DFT results

## Ba2FePtO6 (R-3m)
HSE results
calculated band-gap energy: 0.33 eV